Simulation summary

[r²SCAN+rVV10] Nb monomer on Cu(100): energy change on swapping places with a surface atom = -1.002 eV